We ran r2SCAN on GaTaN2 in P63/mmc and found that its net magnetic moment μ is 0.00 Bohr magnetons per atom. When the TaPt<sub>27</sub>Au<sub>17</sub>B<sub>6</sub>(0001) surface in P3m1 (slab: large) is calculated with RPBE (remark: relaxed again to a volume 9% larger than its try's), the C adsorption energy (RPBE) is 3.66 eV, the energy of adsorption of CH<sub>3</sub> (GGA-RPBE) is 1.09 eV and the E<sub>ads</sub>(C) − E<sub>ads</sub>(CH<sub>3</sub>) (RPBE) is 2.56 eV.